First-principles data

Task: estimate the the Boltzmann equation for a metal (r2SCAN, scaled by Ziman's formula, with PBEsol's spin-orbit correction) result for Zr2WN2 in I4/mmm (spin-orbit: if heavy).
Answer: phonon-limited resistivity at 77 K by Ziman's formula in r2SCAN, with any correction for spin-orbit coupling 1.95 μΩ cm

Q: What does Meep, on r2SCAN give for 1T-lithium titanium disulfide in P-3m1?
A: The wire-grid extinction ratio at 248 nm is 46.7 dB and the wire-grid transmittance at 248 nm is 41 %.

Task: estimate the ensemble Monte Carlo (on r2SCAN's valleys corrected by HSE06, with an input set by hand) result for CuPt-ordered In0.5Ga0.5P (bands: hse06, direction: fastest, kelvin: 300, field: 20, length: 50, height: 0.35) (remark: with an input chosen by hand).
Answer: maximum drift velocity of electrons 2.03 10⁷ cm/s, field at which electrons reach 90% of their maximum velocity 9.2 kV/cm, field at the electrons' peak velocity 13 kV/cm, fall of the electrons' velocity between the field of its maximum and twice that field 25 %, drift velocity of electrons at 20 kV/cm 1.78 10⁷ cm/s and mean energy of electrons at 20 kV/cm 0.252 eV

Q: What does Boltzmann equation in r2SCAN+rVV10 give for Si3As4 in I-42m (temperature: 300)?
A: The mean lattice thermal conductivity in r2SCAN with dispersion forces at 300 K is 20.5 W/(m K), the lattice thermal conductivity in its worst direction at 300 K by the Boltzmann equation in r2SCAN is 19.50 W/(m K), the ratio of the best direction's lattice thermal conductivity to the worst's at 300 K by the Boltzmann equation in r2SCAN is 1.08, the mean width of the phonons, as a share of their frequency, at 300 K by the Boltzmann equation in r2SCAN is 0.38 % and the share of the lattice thermal conductivity that is tunnelling between modes at 300 K by the Boltzmann equation in r2SCAN is 0.27 %.

Task: estimate the r2SCAN+U result for K4CaCu2O4 in P41212.
Answer: net moment 0.00 μB/atom

In the lab, MgHg2 (I4/mmm) shows a formation enthalpy of -60.5 kJ/mol, or -0.209 eV/atom (298 K, Knudsen effusion mass spectrometry).
Task: estimate the r²SCAN result for MgHg2 in I4/mmm.
Answer: energy of formation -0.13 eV/atom

In experiments on CuAlO2 (delafossite, R-3m), the linear thermal expansion coefficient is 11.2 10⁻⁶/K (along a, 298 to 1273 K).
Task: estimate the r²SCAN result for 2H-copper aluminum oxide in P63/mmc.
Answer: mean linear thermal expansion at 300 K in the full quasi-harmonic approximation by r2SCAN 6.5 10⁻⁶/K, share of the positive part of the expansion at 300 K that modes with a negative Grüneisen parameter cancel, by r2SCAN 2 %, lowest thermal expansion in any direction at 300 K by r2SCAN 2.1 10⁻⁶/K and highest thermal expansion in any direction at 300 K by r2SCAN 8.4 10⁻⁶/K

Q: What does r2SCAN+U give for BaLaMoTcO6 in Pc?
A: The density is 7.05 g/cm³ and the energy above competing phases is 25 meV/atom.

Q: What does HSE give for Na2CaTa2Nb2O8 in Amm2?
A: The energy of formation is -2.49 eV/atom.

Q: What does r2SCAN+DMFT at 600 K give for K5Fe8S10 in I4/m (double counting: following, bands: r2scan, kelvin: 600)?
A: The resistivity's change with a tenth of the assumed scattering rate is 0.00 %, the paramagnet's power factor at 600 K by DMFT is 0.5 μW/(cm K²) and the paramagnet's electronic thermal conductivity at 600 K by DMFT is 1.0 W/(m K).

Task: estimate the HSE06 with spin-orbit coupling where it matters, at 300 K result for ScSbSe3 in P63/m (carriers: electrons).
Answer: density-of-states mass of the electrons in HSE06 2.57 mₑ

Task: estimate the r2SCAN, quasi-harmonic to first order result for Ni3Sb in Pmmn.
Answer: mean linear thermal expansion at 300 K by r2SCAN 14.6 10⁻⁶/K, mean linear thermal expansion from 300 to 1000 K by r2SCAN 15.5 10⁻⁶/K, mean Grüneisen parameter at 300 K by r2SCAN 2.52 and thermal pressure coefficient at 300 K by r2SCAN 8.00 MPa/K